Simulation summary

| Crystal | Symmetry | System | Theory | Remark | Result |
|---|---|---|---|---|---|
| amorphous Ga-Zn oxide (Ga:Zn = 5:1) | - | 16 O atoms (those within 4 Å of the defect) at an O vacancy holding two H (charge 0; as two H on metals; the missing O was bonded to 3 Ga; nearest metals Ga at 1.9 Å, Ga at 2.1 Å, Ga at 2.6 Å, Ga at 3.0 Å and Ga at 3.4 Å) | DFT-r2SCAN | not checked against measurements; a learned potential made the glass | mean initial-state ΔE_B(O 1s) relative to the same atoms with no defect 0.01 eV |
| α-quartz SiO2 | P3_221 | defect pair of S replacing O and an O interstitial, most stable configuration of each charge state | DFT-HSE06 | it may have changed its form; not checked against measurements | formation energy at -2% (001) biaxial strain relative to the unstrained crystal, charge state -2, Fermi level at the valence band maximum 483 meV |
| hexagonal La2O3 | - | defect pair of Si replacing La and H at an interstitial site, defect charge -2, C1 point symmetry | PBEsol at r2SCAN's lattice | the structure may be metastable in r2SCAN | interatomic distance d_H–La from the defect H, averaged over 2 adjacent La atoms 2.495 Å; interatomic distance d_Si–O from the defect Si, averaged over 2 adjacent O atoms 1.736 Å |
| fivefold-coordinated site on ScF3(100) | - | ligand transfer F* + SiCl4 → Cl* + SiFCl3, which hands Cl to a top Sc atom (originally bonded to 5 F), in-plane supercell area: 1.62 nm2 | transition-state theory on ωB97M-V//r2SCAN+rVV10 | r2SCAN+rVV10 missed its lab check on barriers | base-10 logarithm of the forward rate per unoccupied site in s⁻¹, from the gas at 1 Torr, 150 °C 4.4; base-10 logarithm of the forward rate per unoccupied site in s⁻¹, from the gas at 1 Torr, 250 °C 3.6; base-10 logarithm of the forward rate per unoccupied site in s⁻¹, from the gas at 1 Torr, 350 °C 3.1; log10 k_ads→TS (s⁻¹) at 150 °C, adsorbed state as reactant 8.5; log10 k_ads→TS (s⁻¹) at 250 °C, adsorbed state as reactant 9.1; log10 k_ads→TS (s⁻¹) at 350 °C, adsorbed state as reactant 9.5 |
| LiF(100) surface | - | ligand transfer F* + SiI(CH3)3 → I* + SiF(CH3)3, which hands I to a top Li atom (originally bonded to 5 F), in-plane supercell area: 1.18 nm2 | rev-vdW-DF2//r2SCAN+rVV10 | r2SCAN+rVV10 missed its lab check on barriers; the product has a lower form | overall barrier including desorption (largest rise from any state to a later one) 1.45 eV |
| zinc-blende ZnSe | F-43m | In on Zn's site next to interstitial H, charge 0, atom: Se with 3 Zn at 2.46 Å and 1 In at 2.84 Å, 2.8 Å from the defect | r2SCAN ΔSCF | such values missed their lab check, which had only other elements | Se 3d core-level shift relative to the perfect crystal -0.06 eV; initial-state contribution to the Se 3d core-level shift relative to the perfect crystal 0.05 eV; final-state contribution to the Se 3d core-level shift relative to the perfect crystal -0.11 eV |
| amorphous InGaZnO4 (cooled at 270 K/ps) | - | O atom (neighbours Zn at 1.87 Å (which has 3 O), Ga at 1.94 Å (5 O), In at 2.18 Å (6 O), Ga at 2.20 Å (5 O); 2.79 Å from the defect) at an O vacancy (charge +2; the missing O was bonded to 1 Ga and 2 Zn; nearest metals Zn at 2.2 Å, Zn at 2.4 Å, Ga at 2.5 Å, Ga at 2.7 Å and Ga at 2.7 Å), 1 eV broadening, energy scale calibrated to ZnO's measured peak | LAK with a full core hole on r2SCAN geometries | not checked against measurements; a learned potential made the glass; includes a lasting rearrangement of the glass | cross section at the 1st of 2 maxima in the O K-edge NEXAFS spectrum 1.30 Mb; oxygen K-edge photoabsorption cross section at peak 2 of 2 0.51 Mb |
| Zn_5 on OH-covered monoclinic HfO2(-111) (terminal OH: 2.3 nm⁻², bridging OH: 2.3 nm⁻²) | - | adsorbed without reacting with the surface | r2SCAN+rVV10 | this method missed its lab check; the flat form isn't level | heaped or upright form energy, taken relative to the flat-lying form -0.56 eV |
| amorphous InGaZnO_x (In/Ga/Zn molar ratio 2/3/1) | - | Zn atom (neighbours O at 1.96, 1.97 and 2.06 Å; H at 1.82 Å; nearest metal Ga at 2.97 Å; 1.82 Å from the defect) at an O vacancy with one H 2.5 Å away (charge -1; as H on metal; the missing O was bonded to 2 In, 1 Ga and 1 Zn; the metals nearest to the vacant site are In at 1.6 Å, Ga at 1.7 Å, Zn at 2.3 Å, In at 2.6 Å and In at 3.5 Å) | DFT-r2SCAN | such values missed their lab check; a learned potential made the glass; metals trap two of the electrons, and in HSE06 such forms are almost never as stable as charge +1 | nuclear quadrupole coupling constant C_Q of ⁶⁷Zn 48.7 MHz; asymmetry parameter η of the electric field gradient tensor 0.39 |
| Al4Sb3As | P-43m | Sn replacing Sb, alloy with ordered site occupancies | DFT-HSE06 | not converged with the cell's size; not checked against measurements | PL band width W(300 K) for electron capture by the 0 state 0.24 eV |
| amorphous InGaZnO_x (In/Ga/Zn molar ratio 1/1/4) | - | In atom (bonded to 5 O; 3.56 Å from the defect) at an O vacancy (charge 0; the missing O was bonded to 4 Zn; nearest metals Zn at 1.6 Å, Zn at 1.9 Å, Zn at 1.9 Å, Zn at 3.0 Å and In at 3.6 Å) | DFT-r2SCAN | not checked against measurements; a learned potential made the glass; with the core hole its sign may differ | initial-state indium 1s core-electron binding energy minus its mean value in the film without defects -0.06 eV; ΔE_B(In 1s, initial state) with respect to the same site in the defect-free cell -0.12 eV |
| alpha-Al2O3 | R-3c | defect pair of C replacing O and Ge replacing Al, charge 0, spin 1/2, about C1 symmetry, nucleus: Al with 5 O at 1.88 to 2.03 Å and 1 C at 1.91 Å, 1.91 Å from the atom with the most spin | r2SCAN on HSE06 geometries | - | ²⁷Al nuclear quadrupole coupling constant (NQCC) -13.1 MHz; Voronoi atomic spin population ρ 0.007 electrons |
| reactant complex of the protolysis reaction VOCl3 + HN(CH3)2 → VO(N(CH3)2)Cl2 + HCl in the gas phase | - | S = 0 | ωB97X-D3(BJ) | - | entropy difference ΔS vs. free reactants (298 K, 1 bar) -171.9 J/(mol K); Hirshfeld charge of the first reactant fragment -0.28 e |
| amorphous InGaZnO_x (In/Ga/Zn molar ratio 3/2/1) | - | O atom (bonded to 2 In and 1 Zn; to 3 In and 1 Zn without the defect; 3.74 Å from the defect) at an O vacancy (charge 0; the missing O was bonded to 1 In, 1 Ga and 1 Zn; nearest metals In at 1.8 Å, Ga at 2.5 Å, Zn at 2.6 Å, Zn at 2.7 Å and In at 3.3 Å) | DFT-r2SCAN | not checked against measurements; a learned potential made the glass; it may ionize in a larger cell; with the core hole its sign may differ | initial-state oxygen 1s core-electron binding energy minus its mean value in the film without defects -0.53 eV; ΔE_B(O 1s, initial state) with respect to the same site in the defect-free cell -0.35 eV |
| amorphous InGaZnO_x (In/Ga/Zn molar ratio 4/1/1) | - | O atom (bonded to 2 In, 1 Ga and 1 Zn; 2.81 Å from the defect) at interstitial H (charge -1; as H on metal; nearest metals Zn at 1.6 Å, In at 2.4 Å, Ga at 2.9 Å, In at 3.0 Å and In at 3.0 Å) | DFT-r2SCAN | not checked against measurements; a learned potential made the glass; usually not the lowest form at this charge; without the cell's charged background, about 0.2 eV higher per unit of positive charge; with the core hole its sign may differ | initial-state oxygen 1s core-electron binding energy minus its mean value in the film without defects -0.21 eV; ΔE_B(O 1s, initial state) with respect to the same site in the defect-free cell -0.38 eV |
| monoclinic ZrO2 | - | Rh replacing Zr, charge 0, spin 1/2, about C1 symmetry, nucleus: Zr with 7 O at 2.06 to 2.28 Å, 3.41 Å from the atom with the most spin | PBEsol on HSE06 geometries | hardly checked against measurements for such a metal; the isotropic part is numerically unsure by about 3 MHz; the isotropic part lacks core polarization | isotropic hyperfine parameter a for zirconium-91 -7.33 MHz |